Calculations on La3Zn2Sn2 [#71] with r2SCAN yield a volume of 28.7 Å³ per atom. Calculations on Ta3CrAl2C2 [P3m1] (+1% biaxial strain in the (0001) plane) with HSE06 yield a DOS within ~0.2 eV of EF of 0.280 states/eV per atom, an E_strain of 3.216 meV per atom and an average in-plane stress (tensile positive) of 3.803 GPa. Calculations on BaO [P63mc] with PBEsol yield a calculated smallest valence-to-conduction band gap at the same k-point of 2.478 eV. Experimentally, BaO (NaCl type, Fm-3m) has a smallest direct gap of 3.98 eV (single crystal, 2 K, direct gap at X point). With LAK, we obtain for NiPtAuZn [#123] (spins ferromagnetic) a DOS within ~0.4 eV of EF of 0.615 states/eV per atom, a spin polarization near the Fermi level of -58.23 % and a largest local spin magnetic moment μ_spin of 0.709 μ_B. Calculations on GaBPAs [#160] with PBEsol (remark: without LO-TO splitting) yield a highest optical phonon frequency at Γ of 713 cm-1. Calculations on MgSnSSe [#186] with HSE06 yield a strong optical absorption onset E_onset at 10 μm⁻¹ of 2.848 eV, a reflectance at 589 nm of 24.48 %, a refractive index n (λ = 589 nm) of 2.959, an extinction coefficient at 589 nm of 0.000, a refractive index n (λ = 193 nm) of 1.629 and an extinction coefficient at 193 nm of 1.582. Calculations on HfPd9Sn2 [#123] with BEEF-vdW yield a volume of 16.7 Å³ per atom. Calculations on Zr3Ti3Sn2Si [#189] with HISS+SOC yield a DOS within ~0.2 eV of EF of 0.247 states/eV per atom. Calculations on C10H8BrN3O2 [#11] (-2% biaxial strain in the (001) plane) with rVV10 yield a hole eff. mass (directional harmonic avg.) of 3.606 m_0, an E_strain of 1.052 meV per atom and an average in-plane stress (tensile positive) of -0.859 GPa. Calculations on In5AlP3Sb3 [#38] (+2.4% uniaxial strain along [010], other dimensions held) with r2SCAN yield a DOS within ~0.4 eV of EF of 0.350 states/eV per atom, an E_strain of 5.271 meV per atom and a σ_uniaxial (tensile > 0) of 2.757 GPa. With MN12-L, we obtain for NiAs-type MgTe [#194] (-1% uniaxial strain along [11-20]) an effective mass of electrons of 0.33 m_0. With rev-vdW-DF2, we obtain for BI3 [P63/m] (at 4 GPa) an effective mass of electrons of 0.80 m_0. Calculations on simple hexagonal Si [#191] (started as Cmcm) with HSE06 yield a calculated VBM–CBM gap of 0.00 eV. In experiments on Si (phase not stated), the band gap is 1.12 eV (indirect, intrinsic). With PBEsol, we obtain for Ni3AuSn2 [#191] (P6/mmm order with 33% unlike pairs) a ΔEf of -0.18 eV atom⁻¹. With rev-vdW-DF2, we obtain for Nb2Pd [#69] a speed of sound (shear waves, polycrystal) of 2.618 km/s and a θD^el of 341.1 K. With HSE06, we obtain for Ge2Bi2Te5 [#8] a calculated smallest valence-to-conduction band gap at the same k-point of 0.597 eV. With SevenNet-l3i5 (machine-learned potential), we obtain for Al4GeO4 [#36] a Hill shear modulus of 21.86 GPa, a Young's modulus (Voigt–Reuss–Hill average) of 60.60 GPa, an isotropic Poisson ratio (VRH) of 0.386, a vL (polycrystal) of 6.480 km/s, a speed of sound (shear waves, polycrystal) of 2.792 km/s and a θD^el of 372.0 K. With PBEsol+SOC, we obtain for Ca2LaRuO6 [#2] a largest local spin magnetic moment μ_spin of 1.959 μ_B and a largest absolute orbital contribution to an atom's magnetic moment of 0.030 μ_B. With rVV10, we obtain for Ti2ReS3Se3 [#8] a DOS within ~0.2 eV of EF of 0.319 states/eV per atom. With LDA, we obtain for Nb2Co4Si3 [#164] a DOS within ~0.2 eV of EF of 0.770 states/eV per atom. With PBEsol, we obtain for KMgBiI6 [#149] (+1% biaxial strain in the (0001) plane) an effective mass of electrons of 0.91 m_0. With HSEsol, we obtain for Ca2PdPt5Al4 [#65] a volume of 17.3 Å³ per atom. Calculations on KBaBi [#189] with PET-OMat-S (machine-learned potential) yield a ΔEf of -0.66 eV atom⁻¹. With PET-OMat-S (machine-learned potential), we obtain for Pd7Sb [#225] a vL (polycrystal) of 4.201 km/s, a speed of sound (shear waves, polycrystal) of 1.830 km/s and a θD^el of 244.7 K.